Simulation summary

With rev-vdW-DF2, we obtain for Pd substituting for Ni in CaNiN (P42/mmc) (25% Pd) a density of states within about 0.4 eV of the Fermi energy of 0.484 states/eV per atom.
With r2SCAN, we obtain for NiNb₃ (Pm-3n) a Hill-averaged Poisson ratio of 0.308, a polycrystalline longitudinal sound velocity of 5.944 km s⁻¹, a transverse sound velocity vt of the polycrystalline aggregate of 3.132 km s⁻¹ and a Debye temperature (elastic) of 411.3 K.
With HSE06, we obtain for a substitutional Sb impurity at the Mn site in tetragonal manganese mononitride (1 out of 16) a substitutional energy of 2.24 eV.
Calculations on PbSn₇Pd₇ (Pm) with PBEsol yield a cell volume per atom of 19.9 Å^3/atom.
Calculations on a substitutional Sb impurity at the Te site in RbCsTeSe (P3m1) (1 out of 9) with TM yield a total magnetization of the cell of 1 μ_B and a max. atomic spin moment ms of 0.264 μ_B.
Calculations on a neutral vacant Sr site in Ga₂Mg₆Sr (P4/mmm) (36-atom host supercell) with r2SCAN yield a density of states within about 0.4 eV of the Fermi energy of 0.406 states/eV per atom.
With MACE-MPA-0 (machine-learned potential), we obtain for AlFeMnTi (F-43m) a polycrystalline longitudinal sound velocity of 6.787 km s⁻¹, a transverse sound velocity vt of the polycrystalline aggregate of 3.977 km s⁻¹ and a Debye temperature (elastic) of 562.7 K.
With PBEsol, we obtain for ZnK₂Rb₂P₂ (R3m) an electron effective mass of 0.27 m₀.